Simulation summary

At the r2SCAN+rVV10 level, the ligand transfer F* + NbCl5 → Cl* + NbFCl4, which hands Cl to a top Hf atom (originally bonded to 5 F and 1 O) on amorphous HfO$_2$ surface with an F coverage of 6.7 nm⁻² (surface area of 1.19 nm² per cell) (remark: not checked against measurements; one patch of a glass that a learned potential made; the surface is metastable, as it has a lower form) shows an adsorption energy before reaction (negative if bound) of -1.55 eV and a reaction energy (from the separated reactants to the adsorbed products, before desorption) of -0.87 eV. According to RPBE//r2SCAN+rVV10, the ligand transfer F* + Al(CH3)3 → CH3* + AlF(CH3)2, which hands CH3 to a top In atom (originally bonded to 3 O and 3 F) on F-terminated bixbyite In$_2$O$_3$(111) (3.4 F nm⁻²) (surface area of 1.78 nm² per cell) (remark: not checked against measurements) has an adsorption energy before reaction (negative if bound) of -0.25 eV, a reaction energy (from the separated reactants to the separated products) of -0.03 eV, a reaction energy (from the separated reactants to the adsorbed products, before desorption) of -1.20 eV and a desorption energy of the gaseous product of 1.17 eV.